Computed values

We ran TASK on r²SCAN geometries on Si (Fd-3m) doped with 1.56 at.% substitutional Tl (7.7×10²⁰ cm⁻³) (neutral dopants in a periodic supercell, undoped r2SCAN lattice parameters, without SOC) (remark: not checked against measurements) and found that its VBM energy of the doped crystal relative to the pristine VBM, after alignment at the host cores is 0.252 eV, its spectral weight retained by the valence band edge is 80 %, its percentage contribution of thallium to the valence band maximum (VBM) is 9.8 %, its ΔE_C on doping (host-core aligned) is 0.052 eV, its Bloch spectral weight of the CB edge is 97 % and its Tl character of the CBM is 1.8 %. We ran optB88-vdW//r²SCAN+rVV10 on the reaction C3H9Si* + H2O → C3H10OSi + H* at a full inhibitor layer of chlorotrimethylsilane (bound by SiMe3Cl → SiC3H9* + Cl*; 2.0 per nm²) on bare W(110) (1.48 nm² cell) (remark: r2SCAN+rVV10 missed its lab check on layers' densities and losses; a higher saddle may lie on the way; includes a rearrangement of the surface) and found that its E_TS − E_IS, with the adsorbed state as initial state (IS) is 0.76 eV. We ran one-shot HSE06 on r²SCAN+rVV10 orbitals and geometries on an unsupported 6-cation-layer (001) slab cleaved from ferroelectric o-HfO2 (Pca21) (P ∥ c, 2 H2O(ads) per face and 1 H⁺ transferred (+ face → − face) per 26 Å² cell) (remark: not checked against measurements; rough, as the bare film leaves this phase) and found that its H2O adsorption energy per cell relative to the bare film (negative = favorable) is -4.836 eV. We ran GGA-PBEsol on rutile TiO2 with 2 Ga for Ti and 2 interstitial Li in 8 formula units (lowest arrangement found, stress-free, space group C2, the ideal rutile cell's axes a ≤ b) (remark: the same calculation in r2SCAN+rVV10 missed its lab check; functionals give different forms of the rutile cell; undoped rutile TiO2 comes out much too soft) and found that its soft-mode frequency along the a axis is 146 cm^-1, its soft phonon frequency for polarization along b is 146 cm^-1, its soft TO mode frequency for E ∥ c is 148 cm^-1, its soft-mode fraction of the ionic dielectric constant along a is 0.13, its fraction of the b-axis ionic permittivity due to the soft mode is 0.14 and its fraction of the c-axis ionic permittivity due to the soft mode is 0.19. We ran r²SCAN+rVV10 on the reaction MoCl4* + H2 → MoHCl3* + HCl on amorphous TiO2 with 4.1 OH per nm² plus the O-MoCl4* groups left by O-H* + MoCl5 → O-MoCl4* + HCl (supercell area of 1.46 nm²) (remark: one patch of a glass that a learned potential made) and found that its Mo–H bond length of the newly formed bond in the product is 1.66 angstrom. When interstitial H in amorphous InGaZnO4 of low density (4.75 g/cm³) (charge -1, as a hydroxyl whose O is bonded to Zn at 2.01 Å, Ga at 2.07 Å, with the next O 2.94 Å from H) is calculated with r²SCAN (remark: a learned potential made the glass; this method's wavenumbers just missed their lab check), the ω(O-H), harmonic stretch is 3804 cm^-1, the R_O-H is 0.963 angstrom and the H Bader charge is 0.56 e. When the decomposition of chemisorbed or physisorbed CH3C(CH)NCCHN to surface-bound CH3C(C)NCCHN and H on Al/Co-terminated CoAl(110) is calculated with harmonic transition-state theory on rev-vdW-DF2 (remark: this method missed its lab check on barriers), the log10 k_f(200 °C) in s⁻¹ is 11.8, the log10 k_f(300 °C) in s⁻¹ is 12.3, the log10 k_f(400 °C) in s⁻¹ is 12.6 and the log10(k_rev/s⁻¹) at 300 °C, per site at unit coverages is 7.5. When cyclo[CH2CH2CH2CH2CHCH](ads) → cyclo[CH2CH2CH2CHCHCH](ads) + H(ads) over Al-terminated Al3Ti (110) is calculated with harmonic transition-state theory on optB88-vdW//rev-vdW-DF2 (remark: the same calculation in rev-vdW-DF2 missed its lab check on barriers), the log10 k_f(200 °C) in s⁻¹ is 1.8, the log10 k_f(300 °C) in s⁻¹ is 3.6, the log10 k_f(400 °C) in s⁻¹ is 4.9 and the log10 of the reactive sticking coefficient at 300 °C is -7.2. We ran r²SCAN on oxygen vacancy near the a-HfO2/a-InGaZn4O7 interface (1.0 Å into the amorphous HfO2 from interface 1, total charge +1, reaction: H in the O vacancy → the vacancy + H on a nearby anion) (remark: one path at one site in one model; not checked against measurements) and found that its ΔE‡ (forward) is 1.27 eV, its backward barrier is 0.04 eV and its reaction energy is 1.23 eV. We ran r²SCAN on an O-O dimer formed by self-trapped holes (peroxide, defect charge +2) in an amorphous oxide with cation ratio In:Ga:Zn = 2:3:1 (located within a few Å of an O atom contributing to the VBM, whose bonds were originally 1.90 Å to Ga, 1.96 Å to Zn and 2.09 Å to In) (remark: a learned potential made the glass; not checked against measurements, and a related check on crystals missed; a single hole may be bound too weakly; one site in one model) and found that its charge-state transition level (2+/+) under the CBM is 1.45 eV and its charge-state transition level (2+/+) referenced to the VBM is 0.24 eV. We ran scalar-relativistic ωB97M-V on an isolated neutral I–Hg atom pair (most stable electronic state found, E = 0 for the dissociated atoms) (remark: not checked against measurements) and found that its interatomic potential energy U(r) at r = 0.4 Å is 9014.8 eV, its interatomic potential energy U(r) at r = 0.45 Å is 6318.8 eV, its interatomic potential energy U(r) at r = 0.5 Å is 4588.4 eV, its interatomic potential energy U(r) at r = 0.6 Å is 2582.0 eV, its interatomic potential energy U(r) at r = 0.7 Å is 1501.5 eV and its interatomic potential energy U(r) at r = 0.8 Å is 909.8 eV. We ran LC-ωPBE-D3(BJ)/SMD//B3LYP-D4 with no outer waters on the aqueous conversion of [TaF3(OH)2(H2O)] (octahedral, singlet) to [TaOF3(H2O)2] (octahedral, singlet) (balanced with H2O(l)) (remark: not checked against measurements) and found that its standard Gibbs energy change at 25 °C is 6.6 kJ mol⁻¹.